Simulation summary

orthorhombic Ni₃Si₂ [Cmcm, no. 63], (100) surface by RPBE -> adsorption energy of whole H2O in RPBE -0.20 eV